Simulation summary

1. SrMo2(PO4)3 (01-12) (R-3c), terminated by half a plane of Sr over O: r2SCAN sphere-integrated magnetisation of the outermost molybdenum atoms 1.33 Bohr magnetons
2. BaMn4O8 (I4/m), (001) surface, ending in BaMn4O8 over BaMn4O8: r2SCAN sphere-integrated magnetisation of the outermost manganese atoms 3.02 Bohr magnetons
3. Y3CoO6 (010) (Cmc21), terminated by 2 O over O and 3 Y: r2SCAN+U sphere-integrated magnetisation of the outermost cobalt atoms 2.77 Bohr magnetons
4. NpAl2 (110) (Fd-3m), terminated by half a plane of Al over NpAl: r2SCAN sphere-integrated magnetisation of the outermost neptunium atoms 3.91 Bohr magnetons
5. Rb2CoCl4 (001) (Pnma), terminated by Rb over 2 Cl: r2SCAN+U+rVV10 sphere-integrated magnetisation of the outermost cobalt atoms 2.56 Bohr magnetons
6. Ni5O8 (110) (C2/m), terminated by O over O and Ni: r2SCAN+U sphere-integrated magnetisation of the outermost nickel atoms 1.68 Bohr magnetons
7. Sr2RhO3 (Immm), (001) surface, ending in O over Sr: r2SCAN sphere-integrated magnetisation of the outermost rhodium atoms 0.46 Bohr magnetons
8. VMn2NiP2 (Pmc21), (010) surface, ending in Mn over P: r2SCAN sphere-integrated magnetisation of the outermost manganese atoms 3.59 Bohr magnetons, sphere-integrated magnetisation of the outermost vanadium atoms 1.58 Bohr magnetons